| Crystal | Symmetry | System | Theory | Remark | Result |
|---|---|---|---|---|---|
| YAsS4 | P-1 | sheet, 2 layers | PET-OMAD-S+D3(BJ) (machine-learned potential) | - | cleavage energy 0.48 J/m² |
| tetragonal Ti₅Se₄ | I4/m | N replacing Se (N_{Se}), 1 in every 12 substituted | r2SCAN+rVV10 | - | N(E) within ~0.4 eV of E_F 0.710 states/eV per atom |
| trigonal CdMgSSe | P3m1 | neutral Cd vacancy (V_{Cd}) (site 1 of 3), supercell size: 48 atoms, reference: pure elements | LAK | doubtful: it includes the strain energy of another functional's geometry | formation energy E_f 4.01 eV |
| monoclinic CuAs₇PS₇Br | P2₁/c | Te replacing Br (Te_{Br}), 1 in every 4 substituted | LDA | - | energy of substitution 2.09 eV |
| Pt₄Ta₃ | - | (110)-oriented slab, thickness ~7 Å, Ti replacing the outermost Ta atoms | r2SCAN | - | N(E) within ~0.2 eV of E_F 0.512 states/eV per atom |
| Cu5AuSn2 | Amm2 | As substituting for Sn (site 2 of 2), 12.5% As | PBEsol | - | N(E) within ~0.4 eV of E_F 0.269 states/eV per atom |
| trigonal Ga₂AlFe₉ | P3̄m1 | - | WC | - | net magnetization 1.72 μ_B/atom |
| monoclinic Zn₈S₆TeSe | Pm | - | LDA | - | directionally averaged hole effective mass (harmonic mean) 0.300 mₑ |